Simulation summary

a-InGaZnO₄ (low density, 5.24 g/cc), Zn atom (bonded to 4 O; 2.73 Å from the defect) at interstitial H (charge +1; as a hydroxyl; nearest metals In at 2.6 Å, Zn at 2.7 Å, Zn at 2.7 Å, Zn at 2.7 Å and Ga at 3.3 Å) by HSE06 on r2SCAN geometries (remark: such values missed their lab check; a learned potential made the glass) => ⁶⁷Zn quadrupole coupling constant (C_Q) 32.7 MHz
amorphous In-Ga-Zn oxide (In:Ga:Zn = 5:1:3), Zn atom (bonded to 4 O; 3.07 Å from the defect) at an O vacancy (charge 0; the missing O was bonded to 2 In and 2 Zn; nearest metals In at 1.4 Å, Zn at 1.8 Å, Zn at 2.6 Å, In at 2.6 Å and Zn at 3.1 Å) by HSE06 on r2SCAN geometries (remark: such values missed their lab check; a learned potential made the glass) => ⁶⁷Zn quadrupole coupling constant (C_Q) 17.2 MHz